Calculated properties

the gas-phase addition MoO2I2 + Si2H6 → MoO(SiH3O)(SiH3)I2 | PBE0-D3(BJ)//ωB97X-D3(BJ) (remark: not checked against measurements) | enthalpy of reaction at 298 K: -69.5 kJ/mol
gas-phase reaction WO2Br2 → WOBr2 + O | rev-vdW-DF2//PBE0-D3(BJ) (remark: not checked against measurements; a ground state's spin is unsure) | reaction enthalpy at 298 K: 741.0 kJ/mol
gas-phase reaction GeMe3(iPr) → GeHMe3 + propene | r2SCAN-D4//PBE0-D3(BJ) (remark: not checked against measurements) | reaction enthalpy at 298 K: 104.0 kJ/mol
gas-phase silylation WH2Cp2 + SiH2Cl2 → WH(SiHCl2)Cp2 + H2 | PW6B95-D3(BJ)//ωB97X-D3(BJ) (remark: not checked against measurements) | enthalpy of reaction at 298 K: -70.1 kJ/mol
the gas-phase reaction Al(CH3)ClF → Al(CH3)F + Cl | r2SCAN-D4//PBE0-D3(BJ) (remark: not checked against measurements) | reaction enthalpy at 298 K: 492.8 kJ/mol
gas-phase reaction SiBr2(CH3)2 → C2H6 + SiBr2 | RPBE//PBE0-D3(BJ) (remark: not checked against measurements) | reaction enthalpy at 298 K: 159.4 kJ/mol
gas-phase reaction AlH2Br → AlH + HBr | PBE0-D3(BJ) (remark: not checked against measurements) | reaction enthalpy at 298 K: 278.0 kJ/mol | entropy of reaction at 298 K and 1 bar: 121 J/(mol K)
the gas-phase reaction Al(N(CH3)2)2(iPr-amd) → Al(CH3CH(CH2)NC(CH3)NCH(CH3)CH3)(N(CH3)2) + HN(CH3)2, iPr-amd: N,N'-diisopropylacetamidinate | RPBE//PBE0-D3(BJ) (remark: not checked against measurements) | reaction enthalpy at 298 K: 157.8 kJ/mol
gas-phase reaction Ir(MeCp)(cod) → Ir(cod) + MeCp, cod: 1,5-cyclooctadiene | RPBE//PBE0-D3(BJ) (remark: not checked against measurements) | reaction enthalpy at 298 K: 360.2 kJ/mol
gas-phase reaction ZnH2 + H2O → ZnH(OH) + H2 | ωB97M-V//PBE0-D3(BJ) (remark: not checked against measurements) | reaction enthalpy at 298 K: -34.2 kJ/mol | ΔG_rxn at 298 K and 1 bar: -32 kJ/mol | ΔG_rxn at 500 K and 1 bar: -31 kJ/mol | ΔG_rxn at 700 K and 1 bar: -31 kJ/mol
gas-phase reaction SiH3(NsBu2) + H2O → SiH3(OH) + HNsBu2 | CCSD(T)//PBE0-D3(BJ) (remark: not checked against measurements) | reaction enthalpy at 298 K: -42.9 kJ/mol
the gas-phase reaction AlH2(tBu) → AlH + isobutane | ωB97M-V//PBE0-D3(BJ) (remark: not checked against measurements) | reaction enthalpy at 298 K: 84.7 kJ/mol | ΔG_rxn at 298 K and 1 bar: 49 kJ/mol | ΔG_rxn at 500 K and 1 bar: 24 kJ/mol | ΔG_rxn at 700 K and 1 bar: 1 kJ/mol